First-principles data

At the r2SCAN on HSE06 geometries level, Y on Hf's site next to Y on Zr's site in HfZrO4 in Pc (polar orthorhombic phase, Hf and Zr in alternate (001) planes, charge -1, spin 1/2, about C1 symmetry, nucleus: O with 2 Hf at 2.12 to 2.16 Å, 1 O at 2.36 Å and 1 Y at 2.38 Å, with the most spin) (remark: this charge is never the stable one; in a test radical the isotropic part was over 25% off the all-electron value) shows a ¹⁷O isotropic hyperfine coupling constant of -78.9 MHz and a ¹⁷O anisotropic hfi parameter (A∥ − a)/2 of -90.4 MHz. At the PBEsol on HSE06 geometries level, Bi on Hf's site in monoclinic HfO2 in P21/c (charge 0, spin 1/2, about C1 symmetry, nucleus: O with 3 Hf at 2.15 to 2.22 Å, 1 Bi at 2.26 Å and 1 O at 2.47 Å, 2.26 Å from the atom with the most spin) (remark: this charge is never the stable one) shows a ¹⁷O isotropic hyperfine coupling constant of -42.6 MHz, a ¹⁷O anisotropic hfi parameter (A∥ − a)/2 of -19.7 MHz, an eQV_zz/h at the ¹⁷O nucleus of -2.12 MHz and a Voronoi spin population of the atom of 0.125 electrons. According to HSE06, Al on Y's site next to interstitial O in cubic Y2O3 in Ia-3 (charge +1, spin 1/2, on the Y site with 6 O at a mean 2.28 Å, about C1 symmetry, nucleus: O with 1 O at 1.44 Å and 3 Y at 2.24 to 2.37 Å, 3.42 Å from the atom with the most spin) (remark: this charge is never the stable one) has a ¹⁷O isotropic hyperfine coupling constant of -2.45 MHz, a ¹⁷O anisotropic hfi parameter (A∥ − a)/2 of -7.10 MHz, an eQV_zz/h at the ¹⁷O nucleus of -18.0 MHz, a quadrupolar asymmetry parameter η$_{Q}$ of 0.08, a Voronoi spin population of the atom of 0.030 electrons and a p-orbital spin population in the atom's PAW sphere of 0.025 electrons. According to r2SCAN on HSE06 geometries, N on O's site next to interstitial H in alpha-quartz GeO2 in P3121 (charge +1, spin 1/2, about C1 symmetry, nucleus: O with 2 Ge at 1.74 to 1.75 Å, 3.27 Å from the atom with the most spin) (remark: in a test radical the isotropic part was over 25% off the all-electron value) has a ¹⁷O isotropic hyperfine coupling constant of -4.24 MHz and a ¹⁷O anisotropic hfi parameter (A∥ − a)/2 of -1.97 MHz. At the HSE06 level, a Si–Si defect pair (Si$_{Zr}$–Si$_{Zr}$) in m-zirconium(IV) oxide (charge +1, spin 1/2, about C1 symmetry, nucleus: O with 4 Zr at 2.15 to 2.37 Å, 2.5 Å from the atom with the most spin) shows a ¹⁷O isotropic hyperfine coupling constant of -14.3 MHz, a ¹⁷O anisotropic hfi parameter (A∥ − a)/2 of -7.00 MHz, an eQV_zz/h at the ¹⁷O nucleus of -0.84 MHz, a quadrupolar asymmetry parameter η$_{Q}$ of 0.22, a Voronoi spin population of the atom of 0.039 electrons and a PAW-sphere s spin population of the atom of 0.002 electrons. At the HSE06 level, an Y–P defect pair (Y$_{Hf}$–P$_{Si}$) in zircon-type hafnium(IV) silicate (charge -1, spin 1/2, about C1 symmetry, nucleus: O with 1 P at 1.61 Å and 2 Hf at 2.19 to 2.30 Å, 1.61 Å from the atom with the most spin) (remark: this charge is never the stable one) shows a ¹⁷O isotropic hyperfine coupling constant of -29.2 MHz, a ¹⁷O anisotropic hfi parameter (A∥ − a)/2 of -5.64 MHz, an eQV_zz/h at the ¹⁷O nucleus of -5.82 MHz, a quadrupolar asymmetry parameter η$_{Q}$ of 0.44, a Voronoi spin population of the atom of 0.037 electrons and a PAW-sphere s spin population of the atom of 0.003 electrons. According to PBEsol on HSE06 geometries, an O–Be defect pair (O$_{As}$–Be$_{Ga}$) in zinc-blende gallium monoarsenide (charge -1, spin 1/2, about Cs symmetry, nucleus: O with 1 Be at 1.62 Å and 2 Ga at 2.02 Å, part of the defect, 3.08 Å from the atom with the most spin) (remark: this charge is never the stable one) has a ¹⁷O isotropic hyperfine coupling constant of -111 MHz, a ¹⁷O anisotropic hfi parameter (A∥ − a)/2 of -6.77 MHz, an eQV_zz/h at the ¹⁷O nucleus of 5.32 MHz and a Voronoi spin population of the atom of 0.079 electrons. At the r2SCAN on HSE06 geometries level, a Na–Ga defect pair (Na$_{i}$–Ga$_{Si}$) in α-quartz silicon(IV) oxide (charge +1, spin 1/2, about C1 symmetry, nucleus: O with 1 Si at 1.70 Å and 1 Ga at 1.97 Å, with the most spin) (remark: HSE06, which gave the structure, may spread the hole too far; in a test radical the isotropic part was over 25% off the all-electron value) shows a ¹⁷O isotropic hyperfine coupling constant of -84.5 MHz and a ¹⁷O anisotropic hfi parameter (A∥ − a)/2 of -108 MHz. At the r2SCAN on HSE06 geometries level, Fe on La's site in hexagonal La2O3 in P-3m1 (charge 0, spin 5/2, about C3v symmetry, nucleus: O with 1 Fe at 1.93 Å and 3 La at 2.37 Å, 1.93 Å from the atom with the most spin) (remark: in a test radical the isotropic part was over 25% off the all-electron value) shows a ¹⁷O isotropic hyperfine coupling constant of -14.1 MHz and a ¹⁷O anisotropic hfi parameter (A∥ − a)/2 of -2.92 MHz. According to DD-PBE0 on HSE06 geometries, Ga on Al's site next to La on Al's site in α-Al2O3 in R-3c (charge -1, spin 1/2, about C1 symmetry, nucleus: O with 3 Al at 1.84 to 1.97 Å, 2.28 Å from the atom with the most spin) (remark: this charge is never the stable one) has a ¹⁷O isotropic hyperfine coupling constant of -46.7 MHz, a ¹⁷O anisotropic hfi parameter (A∥ − a)/2 of -5.08 MHz, an eQV_zz/h at the ¹⁷O nucleus of 2.96 MHz and a Voronoi spin population of the atom of 0.036 electrons. At the PBEsol on HSE06 geometries level, a Na–N defect pair (Na$_{Mg}$–N$_{O}$) in magnesium monoxide in Fm$\bar{3}$m, #225 (charge -1, spin 1/2, about C4v symmetry, nucleus: O with 5 Mg at 2.00 to 2.09 Å and 1 Na at 2.22 Å, 3.11 Å from the atom with the most spin, mean of 4 alike) shows a ¹⁷O isotropic hyperfine coupling constant of -1.88 MHz, a ¹⁷O anisotropic hfi parameter (A∥ − a)/2 of -3.05 MHz, an eQV_zz/h at the ¹⁷O nucleus of 1.17 MHz and a Voronoi spin population of the atom of 0.018 electrons. At the HSE06 level, a Mo substitutional on Sn in rutile tin(IV) oxide (charge 0, spin 1, about C2h symmetry, nucleus: O with 1 Mo at 2.01 Å and 2 Sn at 2.09 Å, 2.01 Å from the atom with the most spin, mean of 2 alike) shows a ¹⁷O isotropic hyperfine coupling constant of 3.92 MHz, a ¹⁷O anisotropic hfi parameter (A∥ − a)/2 of 1.71 MHz, an eQV_zz/h at the ¹⁷O nucleus of 4.34 MHz, a quadrupolar asymmetry parameter η$_{Q}$ of 0.14, a Voronoi spin population of the atom of 0.019 electrons and a PAW-sphere s spin population of the atom of -0.001 electrons. According to PBEsol on HSE06 geometries, an O–F defect pair (O$_{i}$–F$_{i}$) in zinc-blende SiGe (an ordered alloy, charge 0, spin 1/2, about Cs symmetry, nucleus: O with 1 Si at 1.62 Å and 1 Ge at 1.86 Å, part of the defect, 2.61 Å from the atom with the most spin) (remark: this charge is never the stable one; sensitive to the k-mesh) has a ¹⁷O isotropic hyperfine coupling constant of -34.0 MHz, a ¹⁷O anisotropic hfi parameter (A∥ − a)/2 of -2.41 MHz, an eQV_zz/h at the ¹⁷O nucleus of -5.10 MHz and a Voronoi spin population of the atom of 0.027 electrons. According to PBEsol on HSE06 geometries, an Ir substitutional on Ti in rutile titanium(IV) oxide in P4$_{2}$/mnm, #136 (charge +1, spin 1, about D2h symmetry, nucleus: O with 1 Ir at 1.97 Å and 2 Ti at 1.97 to 1.99 Å, 1.97 Å from the atom with the most spin, mean of 4 alike) has a ¹⁷O isotropic hyperfine coupling constant of -1.69 MHz, a ¹⁷O anisotropic hfi parameter (A∥ − a)/2 of -7.60 MHz, an eQV_zz/h at the ¹⁷O nucleus of -4.48 MHz and a Voronoi spin population of the atom of 0.097 electrons. At the DD-PBE0 on HSE06 geometries level, a Mo substitutional on Ga in beta-gallium sesquioxide (charge +1, spin 1, on the Ga site with 6 O at a mean 2.00 Å, about C1 symmetry, nucleus: O with 2 Ga at 1.84 to 1.96 Å and 1 Mo at 2.03 Å, 2.03 Å from the atom with the most spin) shows a ¹⁷O isotropic hyperfine coupling constant of -2.03 MHz, a ¹⁷O anisotropic hfi parameter (A∥ − a)/2 of -3.75 MHz, an eQV_zz/h at the ¹⁷O nucleus of 4.73 MHz and a Voronoi spin population of the atom of 0.092 electrons. According to HSE06, S on C's site next to interstitial O in 4H-SiC in P63mc (4H polytype, charge +1, spin 1/2, on the quasi-cubic site of C, about C1 symmetry, nucleus: O with 3 Si at 1.67 to 1.78 Å, part of the defect, 2.1 Å from the atom with the most spin) (remark: this charge is never the stable one) has a ¹⁷O isotropic hyperfine coupling constant of -88.8 MHz, a ¹⁷O anisotropic hfi parameter (A∥ − a)/2 of -20.0 MHz, an eQV_zz/h at the ¹⁷O nucleus of 4.73 MHz, a quadrupolar asymmetry parameter η$_{Q}$ of 0.54, a Voronoi spin population of the atom of 0.118 electrons and a PAW-sphere s spin population of the atom of 0.010 electrons.